Simulation summary

Formula; Symmetry; Case; Method; Result
CsSnSe₂S; P1̄; T/K = 300; r2SCAN+rVV10; "median vg of heat-carrying phonons along the direction of lowest κ 0.89 km s⁻¹; median lifetime of phonons carrying heat along the worst-conducting direction 13 ps"
CsYCdSe3; Cmcm; at 600 K; r2SCAN+rVV10; "median vg of heat-carrying phonons along the direction of lowest κ 0.88 km s⁻¹; median lifetime of phonons carrying heat along the worst-conducting direction 5.0 ps"
trivanadium heptoxide; Pmmn; T/K = 300; r2SCAN+U+rVV10; "median vg of heat-carrying phonons along the direction of lowest κ 1.7 km s⁻¹; median lifetime of phonons carrying heat along the worst-conducting direction 6.8 ps"
La₃CuO₂S₃; Pnma; T/K = 300; r²SCAN; "median vg of heat-carrying phonons along the direction of lowest κ 2.1 km s⁻¹; median lifetime of phonons carrying heat along the worst-conducting direction 23 ps"
Y2Se2S; Immm; at 300 K; r2SCAN+rVV10; "median vg of heat-carrying phonons along the direction of lowest κ 1.8 km s⁻¹; median lifetime of phonons carrying heat along the worst-conducting direction 34 ps"
orthorhombic PdSe2; Pbca; at 600 K; r2SCAN+rVV10; "median vg of heat-carrying phonons along the direction of lowest κ 0.96 km s⁻¹; median lifetime of phonons carrying heat along the worst-conducting direction 24 ps"
ZnMnSi₂O₆; C2/c; T/K = 300; r2SCAN+U; "median speed of the phonons responsible for heat conduction along the easiest heat-flow direction 2.7 km s⁻¹; median heat-carrier lifetime in the most thermally conductive direction 5.5 ps"
YAl3N4; Cm; at 300 K; r²SCAN; "median vg of heat-carrying phonons along the direction of lowest κ 2.6 km s⁻¹; median lifetime of phonons carrying heat along the worst-conducting direction 16 ps"
manganese phosphorus trisulfide; P3̄1m; T/K = 300; r2SCAN+rVV10; "median vg of heat-carrying phonons along the direction of lowest κ 2.0 km s⁻¹; median lifetime of phonons carrying heat along the worst-conducting direction 32 ps"
CuOsCl₆; C2/m; T/K = 300; r2SCAN+rVV10; "median vg of heat-carrying phonons along the direction of lowest κ 1.1 km s⁻¹; median lifetime of phonons carrying heat along the worst-conducting direction 11 ps"
InGeS₃; P3̄1m; T/K = 600; r2SCAN+rVV10; "median vg of heat-carrying phonons along the direction of lowest κ 1.7 km s⁻¹; median lifetime of phonons carrying heat along the worst-conducting direction 21 ps"
Cs₂CoSiO₄; Cmc2₁; T/K = 300; r2SCAN+U; "median vg of heat-carrying phonons along the direction of lowest κ 1.2 km s⁻¹; median lifetime of phonons carrying heat along the worst-conducting direction 9.3 ps"